First-principles data

PBEsol on HSE06 geometries run on cubic diindium trioxide, point defect Hg_In, charge 0, spin 1/2, on the In site with 6 O at a mean 2.19 Å, about C2 symmetry, nucleus: In with 6 O at 2.16 to 2.19 Å, 2.19 Å from the atom with the most spin, mean of 2 alike (remark: the isotropic part lacks core polarization) finished: Fermi contact hyperfine parameter a of ¹¹⁵In = -25.8 MHz, anisotropic ¹¹⁵In hyperfine interaction constant b (A∥ = a + 2b) = 1.65 MHz
r²SCAN on HSE06 geometries run on cubic indium monophosphide (F-43m, no. 216), nearest-neighbor Cd_In–Cd_In pair, charge -1, spin 1/2, about C2v symmetry, nucleus: In with 4 P at 2.55 to 2.56 Å, 10.54 Å from the atom with the most spin, mean of 2 alike (remark: probably depends on the cell's size; rough, as it's sensitive to the k-mesh; the isotropic part lacks core polarization; in a test radical the isotropic part was over 25% off the all-electron value) finished: Fermi contact hyperfine parameter a of ¹¹⁵In = -17.2 MHz, anisotropic ¹¹⁵In hyperfine interaction constant b (A∥ = a + 2b) = 1.93 MHz